Simulation summary

## LuSc2F9 [R-3]
B1WC results
remark: doubtful: it includes the strain energy of another functional's geometry
formation energy referenced to the P-3m1 phases of LuF3 and ScF3: 3.995 meV per atom